DD-RSH-CAM run on 4H-silicon carbide, In-for-C substitution (InC), substitutional site 2b, coordination number 4 with Si ligands, mean bond length at the site 1.88 Å finished: nearest-neighbour In–Si distance, charge state +1 = 2.30 angstrom, off-centre displacement of the In atom at charge +1 = 0.06 angstrom, nearest-neighbour In–Si distance, charge state 0 = 2.28 angstrom, off-centre displacement of the In atom at charge 0 = 0.05 angstrom, nearest-neighbour In–Si distance, charge state -1 = 2.27 angstrom, off-centre displacement of the In atom at charge -1 = 0.01 angstrom